With HISS, we obtain for aluminium antimonide in Cm, monoclinic (remark: doubtful) a density of states within about 0.2 eV of the Fermi level of 0.233 states/eV per atom.

Calculations on a neutral vacancy on the Co sublattice (V_{Co}) (site 1 of 2) in Mn4RhCo3 in I4/mmm, tetragonal (supercell size: 32 atoms) with SOGGA yield a density of states within about 0.4 eV of the Fermi level of 0.881 states/eV per atom, a spin polarisation near the Fermi level of 60.53 %, a net spin moment of the cell of 65.33 μB and a largest spin moment on one atom of 3.174 μB.

Calculations on HfSnS3Se in Pm, monoclinic with rev-vdW-DF2 yield a density of states within about 0.4 eV of the Fermi level of 0.207 states/eV per atom.

With PBEsol, we obtain for an atomically thin sheet of Zr2TiPdTe8 a work function of 4.7 eV.

With r²SCAN+D3(BJ), we obtain for a substitutional In impurity at the Sn site (In_{Sn}) in TiSnTaSe6 in P3m1, trigonal (1 out of 4) a lattice constant a of 3.617 Å, a lattice constant c of 18.52 Å, a mean distance from the doped site to its 6 nearest neighbours of 2.680 Å and a change in volume per atom of -0.340 %.

With revTPSS, we obtain for the (100) facet of Bi2S2Se in Immm, orthorhombic (t_film = 12.2 Å) (remark: doubtful: the cells may differ in a second way, such as a distortion that only some of them made, so their differences needn't come from the stated change) a calculated smallest direct gap of 1.511 eV.

Calculations on a (0001)-cut slab of elemental iron (~8 Å thick, outermost Fe replaced by Ni) with AM05 yield a calculated band gap of 0.0 eV.

Calculations on the (100) facet of CaPt2AlSi in P4/nmm, tetragonal (t_film = 12.4 Å) with HSE06 yield a work function of 3.9 eV.

With optB88-vdW, we obtain for Ge2STe in Pmc2_1, orthorhombic (remark: doubtful) a mean electron effective mass of 0.22 electron masses.

With r²SCAN+SOC, we obtain for La2Ru2Al in Immm, orthorhombic (remark: doubtful: it includes the strain energy of another functional's geometry) a formation energy of -0.4 eV per atom.

Calculations on the (100) facet of zircon-type holmium(III) arsenate (t_film = 10.6 Å) with PBEsol yield a net magnetic moment of 0.7 μB per atom.

Calculations on a substitutional La impurity at the Sr site (La_{Sr}) in Ba3SrPt in R-3m, rhombohedral (1 out of 7) with r2SCAN yield a density of states within about 0.4 eV of the Fermi level of 0.790 states/eV per atom.

With MVS, we obtain for titanium(II) oxide in P-62m, hexagonal a density of states within about 0.4 eV of the Fermi level of 0.161 states/eV per atom.

With PET-MAD-S 1.6 (machine-learned potential), we obtain for In4GaAsSb4 in Imm2 a bulk modulus of 46 GPa.

Calculations on a substitutional Pd impurity at the Li site (Pd_{Li}) in CsLi2BiBr6 in R-3, rhombohedral (1 out of 6) with r2SCAN (remark: doubtful) yield a calculated widest gap near the Fermi level of 1.192 eV.

With r2SCAN, we obtain for a neutral vacancy on the O sublattice (V_{O}) (site 3 of 4) in Na4CoO4 in P-1, triclinic (supercell size: 36 atoms) (remark: not the ground state) a largest shift of a host atom of 0.519 Å.

With HSE06, we obtain for the (100) facet of In2GaPSb2 in I-4m2, tetragonal (t_film = 10.9 Å) a calculated smallest direct gap of 1.023 eV.

Calculations on the (11-20) facet of In2TeSe in R-3m, rhombohedral (t_film = 6.4 Å) with GAM yield a density of states within about 0.2 eV of the Fermi level of 0.496 states/eV per atom.

With r²SCAN+D3(BJ), we obtain for the (100) facet of In4SbSe3 in I4/mmm, tetragonal (t_film = 11.8 Å) a density of states within about 0.2 eV of the Fermi level of 0.317 states/eV per atom.

With r2SCAN, we obtain for Ru2Ni3PtAl6 in P4/mmm, tetragonal a lattice constant a of 3.005 Å and a lattice constant c of 16.95 Å.

With HSE06, we obtain for the (11-20) surface of PbCdSnS3 in P3m1 (4.0 Å film) a mean distance to the nearest neighbour of 2.582 Å, a distance between the film's outermost nuclei of 2.290 Å and a shortest distance between two atoms of 2.538 Å.

With TASK, we obtain for an atomically thin sheet of WMoS2Te2 in Pm, monoclinic (layer count 1) a share of 589 nm light that the free film absorbs of 8.230 % and a share of 193 nm light that the free film absorbs of 15.40 %.

Calculations on a substitutional Ga impurity at the Ge site (Ga_{Ge}) (3-fold site) in Ca3Ag2Ge4 in C2/m, monoclinic (1 out of 12) with optB88-vdW (remark: doubtful: it includes the strain energy of another functional's geometry) yield a substitution energy of -0.1 eV.

Calculations on a neutral vacancy on the S sublattice (V_{S}) (next to 1 Ta and 2 W) in a sheet of TaW2SnS8 (supercell size: 36 atoms) with r2SCAN yield a work function of 6.0 eV.